Computed values

r2SCAN+rVV10 gives the 193Ir Mössbauer spectrum of LaIrBr in P-3m1 an Ir IS vs. Ir metal of 2.30 mm/s. r2SCAN gives the 193Ir Mössbauer spectrum of RhIrGe4 in C2/c an Ir IS vs. Ir metal of 0.37 mm/s. r2SCAN gives the 193Ir Mössbauer spectrum of NbIrCuAl in F-43m an Ir IS vs. Ir metal of 1.33 mm/s and a Mössbauer quadrupole splitting of iridium of 0.00 mm/s. r2SCAN gives the 193Ir Mössbauer spectrum of Pr5Ir4Sn10 in P4/mbm an Ir IS vs. Ir metal of -0.60 mm/s. r2SCAN predicts that the 193Ir Mössbauer spectrum of TaMnIr2 in I4/mmm has an Ir IS vs. Ir metal of 0.77 mm/s. r2SCAN gives the 193Ir Mössbauer spectrum of MgIrAsO6 in P-31c an Ir IS vs. Ir metal of -0.11 mm/s. r2SCAN predicts that the 193Ir Mössbauer spectrum of cubic Laves phase EuIr2 has an Ir IS vs. Ir metal of 1.25 mm/s. r2SCAN predicts that the 193Ir Mössbauer spectrum of Y2IrGe2 in P4/mbm has an Ir IS vs. Ir metal of -0.50 mm/s. r2SCAN predicts that the 193Ir Mössbauer spectrum of Zr3Ir2CuGa2Al in Amm2 has an Ir IS vs. Ir metal of 1.48 mm/s. r2SCAN predicts that the 193Ir Mössbauer spectrum of Hf4Co3Ir in R-3m has an Ir IS vs. Ir metal of 2.02 mm/s. r2SCAN gives the 193Ir Mössbauer spectrum of TiIr2Be in Fm-3m an Ir IS vs. Ir metal of 0.38 mm/s and a Mössbauer quadrupole splitting of iridium of 0.00 mm/s. r2SCAN gives the 193Ir Mössbauer spectrum of Sr2Ni3IrSn4 in P-4m2 an Ir IS vs. Ir metal of -0.18 mm/s.